Calculated properties

We ran DFT-PBEsol on Co2Ag2Ir3 (Cm) (+1.6% biaxial strain in the (001) plane) and found that its volume per atom is 14 Å³ per atom.
We ran DFT (LDA) on LuAgSi (P-62m) and found that its DOS within ~0.2 eV of EF is 0.154 states/eV per atom.
We ran rVV10 on Ba2ScFeO6 (P4/mmm) (spin-parallel state) and found that its volume per atom is 13 Å³ per atom.
We ran PET-OMat-S (machine-learned potential) on La2NiAl4Ge2 (I4/mmm) (+2.4% biaxial strain in the (100) plane, other dimensions held) and found that its E_strained − E_unstrained is 12.45 meV per atom and its mean biaxial stress (tension positive) is 3.906 GPa.